DFT results

bare Ir(111) substrate, ordered monolayer of the carboxylic acid C7H6O2 (R-COOH → RCOO* + ½ H2, R = phenyl), coverage 3.93 molecules nm⁻², 2 per surface cell | BEEF-vdW on rev-vdW-DF2 geometries (remark: not checked against measurements; a thicker slab probably binds a little more strongly) | average reaction energy per adsorbate (uncoated surface and gas as reference, negative = favourable): -0.73 eV
bare (110) surface of RuAl, ordered monolayer of the phosphonic acid C12H11O3P (R-PO(OH)2 → RPO3H* + ½ H2, R = biphenyl-4-yl), coverage 3.19 molecules nm⁻², 2 per surface cell | optB88-vdW on rev-vdW-DF2 geometries (remark: not checked against measurements; r2SCAN+rVV10's magnetism here may be an artefact) | average reaction energy per adsorbate (uncoated surface and gas as reference, negative = favourable): -2.94 eV
bare tetragonal SrTiO3(001), TiO2-ended, ordered monolayer of the thiol C6H6S (R-SH → RS* + H*, R = phenyl, H* on a surface anion), coverage 4.95 molecules nm⁻², 3 per surface cell | rev-vdW-DF2 (remark: not checked against measurements; not every molecule is bonded to the surface; protons moved, so the layer isn't quite the equation's product) | average reaction energy per adsorbate (uncoated surface and gas as reference, negative = favourable): -1.18 eV | area-normalized reaction energy with respect to the uncoated substrate and the vapor (negative values favorable): -5.8 eV/nm²
rutile TiO2, clean (110) surface, ordered monolayer of the thiol C6HF5S (R-SH → RS* + H*, R = pentafluorophenyl, H* on a surface anion), coverage 2.61 molecules nm⁻², 1 per surface cell | rev-vdW-DF2 (remark: not checked against measurements; sensitive to the slab's thickness) | average reaction energy per adsorbate (uncoated surface and gas as reference, negative = favourable): -1.07 eV | area-normalized reaction energy with respect to the uncoated substrate and the vapor (negative values favorable): -2.8 eV/nm²